Within r2SCAN meta-GGA, interstitial helium (He_i) diffusion in Mo3Si (space group #223) (He surrounded by 3 Mo and 1 Si at the rate-determining saddle point for three-dimensional diffusion) is found to have a lower He vibrational frequency ħω normal to the jump path in a rigid host lattice of 74 meV and a higher He vibrational frequency ħω normal to the jump path in a rigid host lattice of 90 meV.